Co3NiCu3 (space group Imm2) was studied in PET-OMat-S (machine-learned potential), where its volume per atom equals 11.2 A^3/atom. Within DFT-LDA, monoclinic ordered InP0.5Sb0.5 (space group C2, monoclinic) (remark: doubtful: it includes the strain energy of another functional's geometry) is found to have an enthalpy of formation of -0.13 eV atom⁻¹. a (110)-oriented cubic YAuCuIn surface (space group F-43m, cubic) (7.1 Å thick layer) was studied in GGA-PBEsol, where its E_vac − EF equals 3.83 eV. P_N (site 2 of 4) in tetragonal Hf2Ti3CN4 (space group I4mm, tetragonal) (1/20 substitution) was studied in r²SCAN, where its lattice parameter a equals 3.134 Å, its length of lattice vector c equals 22.16 Å, its average nearest-neighbor distance at the 6-coordinate dopant site equals 2.384 Å and its volumetric strain based on volume per atom equals 2.646 %. Al substituting for Zn (site 1 of 2) in Au10Zn2Bi (space group P-1) (1 in 4) was studied in GGA-PBEsol, where its energy of substitution equals -0.65 eV. Within GGA-PBEsol, neutral Va_Cu (site 1 of 2) in orthorhombic Cu3VS2Te2 (space group Cmm2, orthorhombic) (vs. pure elements, 32 atoms/cell) is found to have a defect formation enthalpy ΔHf of 0.96 eV. P_Si (site 3 of 6) in monoclinic ordered Sn0.3Ge0.1Si0.6 (space group Cm, monoclinic) (1/18 substitution) was studied in DFT-LDA (remark: doubtful: it includes the strain energy of another functional's geometry), where its energy of substitution equals 0.36 eV. Nb_Ta (site 3 of 4) in monoclinic Ta4MoSe10 (space group Cm, monoclinic) (1/12 substitution) was studied in r2SCAN-L, where its electronic DOS in a window of about ±0.4 eV centered on the Fermi energy equals 0.549 states/eV per atom. ZrCl2 (space group Fmm2) was studied in HSE06+D3(BJ), where its calculated energy gap equals 1.34 eV. a (100)-oriented tetragonal Pd2Cu2InSn surface (space group I4mm, tetragonal) (7.5 Å thick layer) was studied in GGA-PBEsol, where its E_vac − EF equals 4.60 eV. cubic AuIn2 (space group Fm-3m, cubic) was studied in DFT-LDA (remark: doubtful), where its electronic DOS in a window of about ±0.4 eV centered on the Fermi energy equals 0.310 states/eV per atom. Within PBEsol+DMFT, orthorhombic CuBiO3 (space group Pnma, orthorhombic) is found to have a largest long-lived d-shell local moment in the paramagnetic state of 0.121 μB, a maximum short-time (τ = 0) d-shell moment of 0.808 μB and a mass enhancement factor of 1.143. Ag_Ni (6-fold site) in hexagonal HfNiAl (space group P-62m, hexagonal) (1/9 substitution) was studied in GGA-PBEsol, where its energy of substitution equals 1.80 eV. Within r2SCAN+rVV10+SOC, monoclinic Li8Pb3 (space group C2/m, monoclinic) is found to have an electronic DOS in a window of about ±0.4 eV centered on the Fermi energy of 0.202 states/eV per atom. Within GGA-PBEsol, rhombohedral Ca3Pd8Au (space group R3m, rhombohedral) is found to have an electronic DOS in a window of about ±0.4 eV centered on the Fermi energy of 0.547 states/eV per atom. The (110) surface of GaAlBi2 (space group I-42d) (4.5 Å film) was studied in GGA-PBEsol, where its surface energy γ equals 0.38 J m-2. A neutral Sc-on-Ba antisite in BaScP (space group P4/nmm) (24-atom cell) was studied in r²SCAN, where its mean radial displacement of the defect's first coordination shell (positive outward) equals -0.135 Å and its maximum host-atom displacement equals 0.159 Å. Within GGA-PBEsol, neutral Va_Sc (site 2 of 2) in orthorhombic YScN2 (space group Pmmm, orthorhombic) (calculated in a cell of 24 atoms) (remark: doubtful) is found to have a net magnetic moment of the simulation cell (spin only) of 0.240 μB and a largest single-site spin moment (m_max) of 0.033 μB. a (110)-oriented tetragonal Y5SnS4 surface (space group I4/m, tetragonal) (12.5 Å thick layer) was studied in r2SCAN+D3(BJ)-ATM, where its electronic DOS in a window of about ±0.2 eV centered on the Fermi energy equals 0.406 states/eV per atom. A sheet of IrSnS4 (space group C2/m) (1 layer) was studied in rVV10, where its E_vac − EF equals 6.38 eV. Within DFT-LDA, a 2D sheet of monoclinic ordered ZrS1.25Se0.25Te0.5 (space group Pm, monoclinic) (layer number N = 1) (remark: doubtful: it includes the strain energy of another functional's geometry) is found to have an enthalpy of formation of -1.37 eV atom⁻¹. Within WC, neutral Ba_i in trigonal BaInVF6 (space group P3m1, trigonal) (calculated in a cell of 27 atoms) is found to have a net magnetic moment of the simulation cell (spin only) of 8 μB and a largest single-site spin moment (m_max) of 2.416 μB. TlHfSe2Cl (space group P21/m) was studied in PET-MAD-S 1.6 (machine-learned potential), where its shear modulus (VRH average) equals 12.23 GPa, its isotropic Young's modulus in the Voigt–Reuss–Hill (VRH) scheme equals 32.13 GPa, its VRH Poisson's ratio equals 0.314, its aggregate compressional wave velocity VP equals 2.617 km s⁻¹, its isotropic aggregate VS equals 1.363 km s⁻¹ and its Debye temperature (elastic) equals 147.7 K. A slab model of the (001) surface of Fe3Co4 (~10 Å thick ({100} of the parent cubic lattice), outermost Co replaced by Ni) was studied in HSE (remark: doubtful: the cells may be in different spin or electronic states, so their differences needn't come from the stated change), where its E_vac − EF equals 3.55 eV.